Computed values

formula, space group, system, theory, surface energy [J/m²], experimental value
ScSn₃(0001) surface, P6₃/mmc, 8.4-Å-thick slab, GGA-PBEsol, 0.5, -
rocksalt potassium fluoride(001) surface, -, 13.6-Å-thick slab, PBE+D4, 0.2, -
PbCdTe2, R-3m, "(11-20) surface, 4.4 Å film", PET-OMAD-S (machine-learned potential), 0.2, -
In4O3Te3, Cm, "(010) surface, 8.3 Å film", PET-MAD-S 1.6 (machine-learned potential), 0.4, -
rutile titanium dioxide(110) surface, -, 9.7-Å-thick slab, SevenNet-l3i5 (machine-learned potential), 0.7, "TiO2 (rutile, P42/mnm): mean surface energy 2.2 J/m² (calorimetry)"
α-quartz SiO2, P3221, "(0001) surface, 5.5 Å film", SevenNet-0+D3(BJ) (machine-learned potential), 2.4, "SiO2 (quartz, P3121): mean surface energy 0.78 J/m² (powder)"
Ta2AsP, Imm2, "(010) surface, 5.0 Å film", DFT-LDA, 3.1, -
Mg₃Sn(0001) surface, P6₃/mmc, 12.9-Å-thick slab, r²SCAN, 0.5, -